DFT results

wurtzite GaN (space group P63mc), Mn on Ga's site next to Sn on Ga's site, charge +1, spin 2, about C1 symmetry, nucleus: Mn with 4 N at 1.94 to 2.06 Å, part of the defect and with the most spin by PBEsol on HSE06 geometries (remark: transition-metal guests' couplings missed their lab check; the orbital term is left out, and may be large) => isotropic ⁵⁵Mn hyperfine coupling a -79.5 MHz, axial ⁵⁵Mn hyperfine coupling b (A∥ = a + 2b) 21.8 MHz